Computed values

We ran r2SCAN on a (100)-oriented Co<sub>2</sub>O<sub>7</sub>Y<sub>2</sub> surface (Fd-3m) and found that its r2SCAN energy change on adsorption of H<sub>2</sub> without dissociation is -0.15 eV.
We ran r2SCAN on the (101) surface of Li5Ni7O12 (C2) and found that its r2SCAN energy change on adsorption of H<sub>2</sub> without dissociation is -0.11 eV.
When the (131) surface of Bi3SnS6 (Cmc21) is calculated with r2SCAN, the r2SCAN energy change on adsorption of H<sub>2</sub> without dissociation is -0.05 eV.
We ran r2SCAN on the (131) surface of LaNiSn2 (Cmcm) and found that its r2SCAN energy change on adsorption of H<sub>2</sub> without dissociation is -0.34 eV.
When a (0001)-oriented Al<sub>3</sub>GaO<sub>6</sub> surface (R-3) is calculated with r2SCAN, the r2SCAN energy change on adsorption of H<sub>2</sub> without dissociation is -0.18 eV.
We ran r2SCAN on the (100) surface of Zr4Ru2In5 (P2/m) and found that its r2SCAN energy change on adsorption of H<sub>2</sub> without dissociation is -0.27 eV.
We ran r2SCAN on the (2-1-12) surface of Hf6CN (P-31c) and found that its r2SCAN energy change on adsorption of H<sub>2</sub> without dissociation is -0.28 eV.
We ran r2SCAN on a (11-1)-oriented K<sub>2</sub>S<sub>2</sub>Sn surface (P2<sub>1</sub>/c) and found that its r2SCAN energy change on adsorption of H<sub>2</sub> without dissociation is -0.07 eV.
When a (112)-oriented LaMg<sub>6</sub>Sn<sub>2</sub> surface (P4/mmm) is calculated with r2SCAN, the r2SCAN energy change on adsorption of H<sub>2</sub> without dissociation is -0.17 eV.
When a (101)-oriented HfMnSi surface (Pnma) is calculated with r2SCAN, the r2SCAN energy change on adsorption of H<sub>2</sub> without dissociation is -0.36 eV.
We ran r2SCAN on the (21-31) surface of Lu3AlO6 (R-3) and found that its r2SCAN energy change on adsorption of H<sub>2</sub> without dissociation is -0.24 eV.
We ran r2SCAN on the (110) surface of Ba<sub>2</sub>YTaO<sub>6</sub> (barium yttrium tantalate) (I4/m) and found that its r2SCAN energy change on adsorption of H<sub>2</sub> without dissociation is -0.14 eV.
When a (001)-oriented BaGe<sub>5</sub> surface (Imma) is calculated with r2SCAN, the r2SCAN energy change on adsorption of H<sub>2</sub> without dissociation is -0.05 eV.
When the (102) surface of Cu2MgSnS4 (I-42m) is calculated with r2SCAN, the r2SCAN energy change on adsorption of H<sub>2</sub> without dissociation is -0.14 eV.
When the (01-18) surface of Zr4CN3 (R-3m) is calculated with r2SCAN, the r2SCAN energy change on adsorption of H<sub>2</sub> without dissociation is -0.12 eV.
When a (113)-oriented AuCa<sub>2</sub>Ga<sub>5</sub> surface (Amm2) is calculated with r2SCAN, the r2SCAN energy change on adsorption of H<sub>2</sub> without dissociation is -0.11 eV.